Compound & Space group & Theory & Result \\
\hline
cubic thallium phosphide & #216 & r2SCAN & ΔH$_f$ 0.15 eV atom⁻¹ \\
ilmenite CdTiO3 & R-3 & HSE06 with spin-orbit coupling where it matters, at 300 K & m*$_{DOS}$,e (HSE06) 7.75 m_e \\